First-principles data

Crystal & Space group & Theory & Result \\
\hline
PdYCa & C2/m & r²SCAN & total magnetic moment per atom 0.04 Bohr magnetons per atom \\
IrNiLiF$_6$ & P4$_2$nm & r²SCAN+U & distance between the nearest lithium and fluorine atoms 1.99 Å; distance between the nearest nickel and fluorine atoms 2.00 Å; distance between the nearest iridium and fluorine atoms 2.01 Å \\
Ag$_2$Ca$_2$F$_7$ & C2/m & r²SCAN & normalized volume derivative of the magnetic moment, (V/M)(dM/dV) -0.28; hydrostatic bulk modulus 40.9 GPa \\
C$_6$H$_8$N$_{10}$O$_{11}$ & P$\bar{1}$ & r²SCAN+rVV10 & electron occupation of the 2p subshell per nitrogen atom 2.9; nitrogen 2p band centre (filled states only, valence band top at zero) -5.95 eV \\
ordered K$_{2.5}$Na$_{0.5}$P & P6$_3$/mmc & r²SCAN+rVV10 & electron effective mass 0.19 m_0 \\
BTe & R$\bar{3}$m & r²SCAN+rVV10 & V/N 20.7 Å^3/atom \\
Fr3TcO3 & P21/m & HSE06 & calculated E$_{gap}$ 2.24 eV \\
Y$_7$LaO$_{12}$ & I2$_1$2$_1$2$_1$ & r²SCAN with spin–orbit coupling & magnitude of the valence-band spin splitting 23 meV; valence-band linear Rashba/Dresselhaus spin-splitting coefficient 0.12 eV Å; spin splitting Δ$_{CB}$ 0.00 meV \\
Ti4Nb2Al3C3 & C2/c & r²SCAN & average Ti Bader charge 1.44 e; average Nb Bader charge 1.10 e; average Al Bader charge -0.67 e; average C Bader charge -1.98 e \\
NpSr$_2$Rb$_3$Se$_6$ & C2/m & r²SCAN+rVV10 & calculated E$_{gap}$ 0.68 eV \\
La$_3$SiSb & Cmmm & r²SCAN+rVV10 & average La Bader charge 1.16 e; average Si Bader charge -1.83 e; average Sb Bader charge -1.63 e \\
ZrBi & Cmcm & r²SCAN & ρλ along the worst axis 39.4 ×10⁻¹⁶ Ω m² \\